Computed values

Q: What does a learned potential, in random cells that it relaxed and DFT didn't give for ZnCu2SiSe3S (P1) (pair: Cu Zn)?
A: The ordering energy ΔE_ord from a machine-learned interatomic potential, in cells optimised with that potential and not with DFT is 21 meV/atom.

Task: estimate the r2SCAN result for Y4CdS2 (Cmcm).
Answer: V/N 25.1 Å^3/atom

Task: estimate the isotropic Eliashberg theory in r²SCAN result for Sc5AsS4 (Immm).
Answer: r2SCAN superconducting transition temperature from isotropic Eliashberg theory including any spin-orbit correction 3.8 K

Task: estimate the r2SCAN result for MgY2Te4 (Fd-3m).
Answer: r2SCAN high-frequency relative permittivity 6.78

Q: What does r2SCAN give for the (110) surface of In2GeTe (I-42d)?
A: The valence band maximum below the vacuum level is 4.81 eV.

Task: estimate the r²SCAN+rVV10 result for the (201) surface of La4GeTe3 (Cmmm).
Answer: work function φ 2.91 eV

Task: estimate the r²SCAN, from the optical spectrum result for AlCo6Fe5 (P-3m1).
Answer: intraband plasma frequency 5.79 eV

Task: estimate the r2SCAN result for In2CuTm (I4/mmm).
Answer: density ρ 9.28 g cm⁻³, ΔE vs. competing phases 13 meV/atom and electronic DOS g(E_F) 0.26 per eV per atom

Q: What does r2SCAN give for SrV3O7 (Pmmn)?
A: The net magnetization is 0.00 μB/atom.

Task: estimate the Boltzmann equation in the hybrid HSE06 result for VHfO4 (P2/c) (temperature: 300).
Answer: HSE06-BTE average phonon linewidth normalized by frequency at 300 K 1.97 % and fractional contribution of the wave-like channel to κ_ph at T = 300 K (BTE, HSE06 force constants) 5.55 %

Q: What does Meep, on r²SCAN+U with the gap of HSE06 give for orthorhombic manganese orthovanadate?
A: The polarization extinction ratio (PER) of the wire grid at 365 nm is 6.4 dB and the WGP transmittance at 365 nm is 85 %.

Task: estimate the r2SCAN result for the (11-23) facet of ScLa3O6 (R-3).
Answer: surface energy per unit area 0.99 J m⁻²

Task: estimate the Boltzmann equation in the hybrid HSE06 result for Mn5O8 (C2/m) (temperature: 780) (remark: without scattering by spins).
Answer: average lattice thermal conductivity at 780 K from the Boltzmann transport equation (HSE06) 5.02 W/m-K, lattice thermal conductivity along the least conductive direction at 780 K (BTE, HSE06) 3.46 W/m-K and ratio of maximum to minimum directional lattice thermal conductivity at 780 K from the Boltzmann transport equation with HSE06 1.72

Q: What does r2SCAN give for TiNiSb (F-43m)?
A: The K_0 is 132 GPa.

Task: estimate the Boltzmann equation in r²SCAN+rVV10 result for Al2SbP (I-42d).
Answer: proportion of κ_L due to wave-like phonon tunnelling at 300 K (Boltzmann equation, r2SCAN) 0.46 %, max/min LTC anisotropy at 300 K (DFT-r2SCAN + BTE) 1.08, lattice contribution to the thermal conductivity along the least conducting axis at 300 K, calculated by solving the BTE with the r²SCAN functional 30.23 W/m-K, ⟨Γ/ω⟩ (phonon BTE, r2SCAN, 300 K) 0.41 % and average κ_lat (r2SCAN+vdW, 300 K) 31.9 W/m-K

Q: What does r²SCAN+rVV10 give for the (2 0 -3) facet of MgHo4S7 (C2/m)?
A: The surface energy per unit area is 0.83 J m⁻².

Q: What does r²SCAN+rVV10 give for spinel MgLu2Se4?
A: The net magnetization is 0.00 μB/atom.

Task: estimate the r2SCAN result for Al2PrSi2 (P-3m1).
Answer: formation energy per atom -0.43 eV/atom

Q: What does Boltzmann equation in the hybrid HSE06 give for gamma-magnesium orthogermanate?
A: The fractional contribution of the wave-like channel to κ_ph at T = 300 K (BTE, HSE06 force constants) is 2.25 %, the ratio of maximum to minimum directional lattice thermal conductivity at 300 K from the Boltzmann transport equation with HSE06 is 1.00, the lattice thermal conductivity along the least conductive direction at 300 K (BTE, HSE06) is 31.18 W/m-K, the HSE06-BTE average phonon linewidth normalized by frequency at 300 K is 0.87 % and the directionally averaged HSE06 κ_L at 300 K is 31.18 W/m-K.

Q: What does r2SCAN give for Bi2CaO6 (P-31m)?
A: The BTE-calculated LTC along the a axis at 300 K using r2SCAN is 8.25 W/m-K, the κ_lat,b (300 K, BTE, r2SCAN) is 8.25 W/m-K, the lattice contribution to the c-axis thermal conductivity at 300 K from Boltzmann transport theory at the r2SCAN level is 3.74 W/m-K, the phonon mean free path at which the normalized cumulative κ_L reaches 0.5 (BTE with r2SCAN, T = 300 K) is 35.4 nm, the average LTC at 300 K excluding isotope scattering, from r2SCAN Boltzmann transport calculations is 6.77 W/m-K and the four-phonon (4ph) share of scattering among the phonons responsible for heat transport at 300 K from the Peierls–Boltzmann equation in r2SCAN is 4.3 %.

Q: What does HSE06 with spin-orbit coupling where it matters, at 300 K give for delta-gallium selenide?
A: The hole density-of-states effective mass (HSE06) is 0.66 m0.

Q: What does G0W0 with spin-orbit coupling give for Lu2PbS4 (Pnma)?
A: The calculated band gap is 2.90 eV.

Q: What does r²SCAN, harmonic give for Zr3Ba4O10 (I4/mmm)?
A: The min. optical phonon freq. at Γ (DFT-r2SCAN, neg. if imag.) is 56 cm⁻¹, the max. phonon frequency at q = 0 (r2SCAN, without NAC) is 697 cm⁻¹, the ω_min at cell-doubling q-points (r2SCAN, negative if imaginary) is 29 cm⁻¹, the frequency of the most unstable phonon mode from r2SCAN (negative, or 0 if all modes are stable) is 0 cm⁻¹, the highest r2SCAN phonon frequency is 790 cm⁻¹ and the mode-averaged phonon frequency ω_avg from the r2SCAN meta-GGA is 268 cm⁻¹.

Q: What does r²SCAN+rVV10 give for CaNb6Sn6 (P6/mmm)?
A: The V/N is 21.5 Å^3/atom.